Calculated properties

crystal  symmetry  functional  average bond length from Si to its 14 closest atoms [angstrom]  average bond length from Ge to its 14 closest atoms [angstrom]
GeSi₅Ta₃  C2, No. 5  r²SCAN  2.860  2.869
Ti3Fe5RuSiGe2  Cm  HSE  2.635  2.662